DFT results

Ga<sub>2</sub>O<sub>3</sub> in the amorphous phase, O atom (bonded to 3 Ga; 3.48 Å from the defect) at an O vacancy (charge 0; the missing O was bonded to 3 Ga; nearest metals Ga at 1.4 Å, Ga at 1.5 Å, Ga at 2.8 Å, Ga at 3.2 Å and Ga at 3.3 Å); LAK on r²SCAN geometries (remark: such values missed their lab check; a learned potential made the glass); quadrupole coupling C_Q of ¹⁷O 4.22 MHz
amorphous 1:4:1 indium-gallium-zinc oxide, O atom (bonded to 2 Ga and 1 Zn at 1.81 to 2.03 Å), non-defective cell, melt-quench realization 3; r2SCAN (remark: such values missed their lab check; a learned potential made the glass); quadrupole coupling C_Q of ¹⁷O 5.36 MHz; field-gradient asymmetry η 0.25
amorphous 10:1:1 indium-gallium-zinc oxide, O atom (bonded to 3 In; 3.98 Å from the defect) at interstitial H (charge +1; as a hydroxyl; nearest metals In at 2.6 Å, Ga at 2.7 Å, In at 2.7 Å, In at 3.3 Å and In at 3.4 Å); r2SCAN (remark: such values missed their lab check; a learned potential made the glass; includes a lasting rearrangement of the glass); quadrupole coupling C_Q of ¹⁷O 4.47 MHz; field-gradient asymmetry η 0.28
amorphous In-Zn oxide (In:Zn = 1:3), O atom (bonded to 4 Zn; 3.02 Å from the defect) at an O vacancy with one H 3.7 Å away (charge -1; as H on metal; the missing O was bonded to 4 Zn; the metals nearest to the vacant site are Zn at 1.3 Å, Zn at 1.7 Å, Zn at 1.7 Å, Zn at 2.8 Å and In at 3.3 Å); HSE06 on r²SCAN geometries (remark: such values missed their lab check; a learned potential made the glass; it may ionize in a larger cell; metals trap two of the electrons, and in HSE06 such forms are almost never as stable as charge +1; includes a lasting rearrangement of the glass); quadrupole coupling C_Q of ¹⁷O 2.83 MHz
non-crystalline In-Ga oxide of metal composition In:Ga = 1:1, O atom (bonded to 1 In and 2 Ga at 1.90 to 2.13 Å), non-defective cell, melt-quench realization 8; r2SCAN (remark: such values missed their lab check; a learned potential made the glass); quadrupole coupling C_Q of ¹⁷O 4.28 MHz; field-gradient asymmetry η 0.53
non-crystalline Ga-Zn oxide of metal composition Ga:Zn = 5:1, O atom (bonded to 2 Ga and 1 Zn; 3.95 Å from the defect) at interstitial H (charge -1; as H on metal; nearest metals Ga at 1.6 Å, Ga at 2.7 Å, Ga at 3.2 Å, Ga at 3.2 Å and Zn at 3.4 Å); r2SCAN (remark: such values missed their lab check; a learned potential made the glass; usually not the lowest form at this charge; includes a lasting rearrangement of the glass); quadrupole coupling C_Q of ¹⁷O 5.55 MHz; field-gradient asymmetry η 0.36
non-crystalline Ga-Zn oxide of metal composition Ga:Zn = 1:5, O atom (bonded to 3 Zn at 1.90 to 1.93 Å), non-defective cell, melt-quench realization 3; r2SCAN (remark: such values missed their lab check; a learned potential made the glass); quadrupole coupling C_Q of ¹⁷O 4.31 MHz; field-gradient asymmetry η 0.07
amorphous In-Ga-Zn oxide (In:Ga:Zn = 2:3:1), O atom (bonded to 1 Ga and 2 Zn; 3.57 Å from the defect) at an O vacancy holding one H (charge -1; as H on metal; the missing O was bonded to 2 In and 1 Ga; nearest metals In at 1.6 Å, Ga at 2.4 Å, In at 2.4 Å, Ga at 2.8 Å and Zn at 3.1 Å); HSE06 on r²SCAN geometries (remark: such values missed their lab check; a learned potential made the glass; metals trap two of the electrons, and in HSE06 such forms are almost never as stable as charge +1); quadrupole coupling C_Q of ¹⁷O 4.88 MHz
amorphous Ga-Zn oxide (Ga:Zn = 2:1), O atom (bonded to 2 Ga and 1 Zn at 1.83 to 1.91 Å), defect-free, quenched sample 3; r2SCAN (remark: such values missed their lab check; a learned potential made the glass); quadrupole coupling C_Q of ¹⁷O 6.69 MHz; field-gradient asymmetry η 0.39
In<sub>2</sub>O<sub>3</sub> in the amorphous phase, O atom (bonded to 4 In; 3.13 Å from the defect) at interstitial H (charge -1; as a hydroxyl; nearest metals In at 2.3 Å, In at 2.6 Å, In at 2.7 Å, In at 2.9 Å and In at 3.0 Å); HSE06 on r²SCAN geometries (remark: such values missed their lab check; a learned potential made the glass; metals trap two of the electrons, and in HSE06 such forms are almost never as stable as charge +1; includes a lasting rearrangement of the glass); quadrupole coupling C_Q of ¹⁷O 3.32 MHz
amorphous In-Ga-Zn oxide (In:Ga:Zn = 1:2:1), O atom (bonded to 1 In, 1 Ga and 2 Zn; 3.15 Å from the defect) at an O vacancy (charge 0; the missing O was bonded to 1 In and 2 Ga; nearest metals Ga at 1.5 Å, Ga at 1.8 Å, In at 2.9 Å, In at 2.9 Å and Zn at 3.2 Å); LAK on r²SCAN geometries (remark: such values missed their lab check; a learned potential made the glass); quadrupole coupling C_Q of ¹⁷O -2.08 MHz
amorphous 3:1:1 indium-gallium-zinc oxide, O atom (bonded to 2 In and 1 Ga; 2.89 Å from the defect) at an O vacancy (charge +2; the missing O was bonded to 4 In; nearest metals In at 2.2 Å, In at 2.5 Å, In at 2.6 Å, In at 2.7 Å and In at 3.1 Å); r2SCAN (remark: such values missed their lab check; a learned potential made the glass); quadrupole coupling C_Q of ¹⁷O 5.17 MHz; field-gradient asymmetry η 0.58
amorphous In-Zn oxide (In:Zn = 5:1), O atom (bonded to 4 In; 2.71 Å from the defect) at interstitial H (charge -1; as a hydroxyl; nearest metals In at 2.4 Å, In at 2.7 Å, In at 2.8 Å, In at 2.8 Å and Zn at 3.2 Å); HSE06 on r²SCAN geometries (remark: such values missed their lab check; a learned potential made the glass; it may ionize in a larger cell; metals trap two of the electrons, and in HSE06 such forms are almost never as stable as charge +1; includes a lasting rearrangement of the glass); quadrupole coupling C_Q of ¹⁷O -1.77 MHz
non-crystalline In-Ga oxide of metal composition In:Ga = 3:1, O atom (bonded to 4 In; 2.88 Å from the defect) at interstitial H (charge -1; as a hydroxyl; nearest metals In at 2.5 Å, In at 2.5 Å, In at 2.6 Å, In at 2.8 Å and In at 3.2 Å); HSE06 on r²SCAN geometries (remark: such values missed their lab check; a learned potential made the glass; metals trap two of the electrons, and in HSE06 such forms are almost never as stable as charge +1; includes a lasting rearrangement of the glass); quadrupole coupling C_Q of ¹⁷O -1.73 MHz
low-density a-InGaZnO<sub>4</sub> model with ρ = 4.75 g·cm⁻³, O atom (bonded to 2 In and 1 Ga; to 2 In, 1 Ga and 1 Zn without the defect; 2.77 Å from the defect) at an O vacancy holding one H (charge -1; as H on metal; the missing O was bonded to 2 In, 1 Ga and 1 Zn; nearest metals In at 1.7 Å, Ga at 2.0 Å, In at 2.4 Å, Zn at 2.7 Å and Zn at 3.4 Å); HSE06 on r²SCAN geometries (remark: such values missed their lab check; a learned potential made the glass; it may ionize in a larger cell; metals trap two of the electrons, and in HSE06 such forms are almost never as stable as charge +1); quadrupole coupling C_Q of ¹⁷O 3.61 MHz
non-crystalline In-Ga oxide of metal composition In:Ga = 1:5, O atom (bonded to 1 In and 2 Ga; 2.62 Å from the defect) at interstitial H (charge -1; as H on metal; nearest metals Ga at 1.6 Å, Ga at 2.9 Å, In at 3.4 Å, In at 3.4 Å and Ga at 3.5 Å); HSE06 on r²SCAN geometries (remark: such values missed their lab check; a learned potential made the glass; usually not the lowest form at this charge); quadrupole coupling C_Q of ¹⁷O 6.41 MHz
non-crystalline Ga-Zn oxide of metal composition Ga:Zn = 1:2, O atom (bonded to 1 Ga and 2 Zn at 1.86 to 1.95 Å), non-defective cell, melt-quench realization 4; HSE06 on r²SCAN geometries (remark: such values missed their lab check; a learned potential made the glass); quadrupole coupling C_Q of ¹⁷O 4.52 MHz
amorphous In-Ga-Zn oxide (In:Ga:Zn = 1:1:2), O atom (bonded to 1 Ga and 3 Zn; 2.91 Å from the defect) at an O vacancy with one H 2.1 Å away (charge -1; as H on metal; the missing O was bonded to 2 Ga and 1 Zn; the metals nearest to the vacant site are Ga at 1.4 Å, Ga at 1.4 Å, Zn at 2.1 Å, In at 3.1 Å and Zn at 3.1 Å); r2SCAN (remark: such values missed their lab check; a learned potential made the glass; metals trap two of the electrons, and in HSE06 such forms are almost never as stable as charge +1); quadrupole coupling C_Q of ¹⁷O 2.32 MHz; field-gradient asymmetry η 0.74
non-crystalline In-Ga oxide of metal composition In:Ga = 1:2, O atom (bonded to 1 In and 2 Ga; 3.57 Å from the defect) at interstitial H (charge +1; as a hydroxyl; nearest metals Ga at 2.4 Å, Ga at 2.5 Å, In at 2.5 Å, Ga at 2.6 Å and In at 2.8 Å); HSE06 on r²SCAN geometries (remark: such values missed their lab check; a learned potential made the glass); quadrupole coupling C_Q of ¹⁷O 5.61 MHz
non-crystalline In-Zn oxide of metal composition In:Zn = 2:1, O atom (bonded to 3 In; 3.77 Å from the defect) at an O vacancy (charge +2; the missing O was bonded to 3 In; nearest metals In at 1.9 Å, In at 2.2 Å, In at 2.5 Å, In at 3.0 Å and In at 3.2 Å); HSE06 on r²SCAN geometries (remark: such values missed their lab check; a learned potential made the glass); quadrupole coupling C_Q of ¹⁷O 6.20 MHz
amorphous In-Ga-Zn oxide (In:Ga:Zn = 4:1:1), O atom (bonded to 2 In, 1 Ga and 1 Zn at 1.82 to 2.30 Å), defect-free, quenched sample 6; r2SCAN (remark: such values missed their lab check; a learned potential made the glass); quadrupole coupling C_Q of ¹⁷O -1.84 MHz; field-gradient asymmetry η 0.76
non-crystalline Ga-Zn oxide of metal composition Ga:Zn = 1:1, O atom (bonded to 1 Ga and 2 Zn; 3.41 Å from the defect) at interstitial H (charge +1; as a hydroxyl; nearest metals Zn at 2.2 Å, Zn at 2.5 Å, Ga at 2.7 Å, Zn at 2.7 Å and Ga at 2.8 Å); LAK on r²SCAN geometries (remark: such values missed their lab check; a learned potential made the glass; includes a lasting rearrangement of the glass); quadrupole coupling C_Q of ¹⁷O 4.21 MHz
amorphous 2:1:2 indium-gallium-zinc oxide, O atom (bonded to 4 In at 2.12 to 2.53 Å), non-defective cell, melt-quench realization 7; r2SCAN (remark: such values missed their lab check; a learned potential made the glass); quadrupole coupling C_Q of ¹⁷O -3.66 MHz; field-gradient asymmetry η 0.40
non-crystalline In-Ga oxide of metal composition In:Ga = 2:1, O atom (of a hydroxyl; neighbours Ga at 1.86 Å (which has 5 O), Ga at 1.96 Å (6 O); H at 1.014 Å; 1.01 Å from the defect) at an O vacancy holding two H (charge +2; as one H on metal and a hydroxyl; the missing O was bonded to 1 In and 2 Ga; nearest metals Ga at 1.8 Å, Ga at 2.0 Å, In at 2.6 Å, In at 3.3 Å and In at 3.3 Å); HSE06 on r²SCAN geometries (remark: such values missed their lab check; a learned potential made the glass; includes a lasting rearrangement of the glass); quadrupole coupling C_Q of ¹⁷O 5.62 MHz; field-gradient asymmetry η 0.52
amorphous 1:3:2 indium-gallium-zinc oxide, O atom (bonded to 2 Ga and 1 Zn; to 1 Ga and 2 Zn without the defect; 2.62 Å from the defect) at an O vacancy with one H 2.1 Å away (charge -1; as H on metal; the missing O was bonded to 1 In, 1 Ga and 1 Zn; the metals nearest to the vacant site are Zn at 1.5 Å, Ga at 1.6 Å, In at 2.4 Å, Ga at 3.1 Å and Zn at 3.3 Å); LAK on r²SCAN geometries (remark: such values missed their lab check; a learned potential made the glass; the structure isn't a minimum in HSE06; metals trap two of the electrons, and in HSE06 such forms are almost never as stable as charge +1); quadrupole coupling C_Q of ¹⁷O 5.38 MHz
amorphous 3:1:2 indium-gallium-zinc oxide, O atom (bonded to 2 In and 1 Ga; 2.58 Å from the defect) at an O vacancy with one H 4.4 Å away (charge -1; as H on metal; the missing O was bonded to 3 In; the metals nearest to the vacant site are In at 1.5 Å, In at 2.2 Å, Ga at 2.5 Å, In at 2.7 Å and In at 3.5 Å); HSE06 on r²SCAN geometries (remark: such values missed their lab check; a learned potential made the glass; it may ionize in a larger cell; metals trap two of the electrons, and in HSE06 such forms are almost never as stable as charge +1; includes a lasting rearrangement of the glass); quadrupole coupling C_Q of ¹⁷O 6.47 MHz
amorphous 2:1:1 indium-gallium-zinc oxide, O atom (bonded to 2 In and 1 Ga; 3.04 Å from the defect) at an O vacancy holding one H (charge -1; as H on metal; the missing O was bonded to 1 In, 2 Ga and 1 Zn; nearest metals Ga at 1.6 Å, Ga at 1.6 Å, Zn at 2.1 Å, In at 2.1 Å and In at 3.7 Å); LAK on r²SCAN geometries (remark: such values missed their lab check; a learned potential made the glass; it may ionize in a larger cell; metals trap two of the electrons, and in HSE06 such forms are almost never as stable as charge +1); quadrupole coupling C_Q of ¹⁷O 3.78 MHz
amorphous 3:2:1 indium-gallium-zinc oxide, O atom (bonded to 2 In, 1 Ga and 1 Zn; 3.94 Å from the defect) at an O vacancy holding one H (charge -1; as H on metal; the missing O was bonded to 2 In, 1 Ga and 1 Zn; nearest metals Ga at 1.9 Å, Zn at 2.1 Å, In at 2.2 Å, In at 2.4 Å and In at 3.6 Å); LAK on r²SCAN geometries (remark: such values missed their lab check; a learned potential made the glass; it may ionize in a larger cell; metals trap two of the electrons, and in HSE06 such forms are almost never as stable as charge +1); quadrupole coupling C_Q of ¹⁷O -4.16 MHz
non-crystalline In-Zn oxide of metal composition In:Zn = 1:5, O atom (bonded to 1 In and 3 Zn; 3.36 Å from the defect) at an O vacancy holding two H (charge 0; as two H on metals; the missing O was bonded to 2 In and 2 Zn; nearest metals Zn at 2.1 Å, Zn at 2.1 Å, In at 2.2 Å, In at 2.8 Å and Zn at 3.2 Å); r2SCAN (remark: such values missed their lab check; a learned potential made the glass); quadrupole coupling C_Q of ¹⁷O 2.28 MHz; field-gradient asymmetry η 0.66
amorphous 2:1:3 indium-gallium-zinc oxide, O atom (bonded to 4 Zn; 3.82 Å from the defect) at interstitial H (charge -1; as a hydroxyl; nearest metals Zn at 2.5 Å, Ga at 2.7 Å, Zn at 2.7 Å, In at 2.9 Å and In at 2.9 Å); HSE06 on r²SCAN geometries (remark: such values missed their lab check; a learned potential made the glass; it may ionize in a larger cell; metals trap two of the electrons, and in HSE06 such forms are almost never as stable as charge +1; includes a lasting rearrangement of the glass); quadrupole coupling C_Q of ¹⁷O -1.44 MHz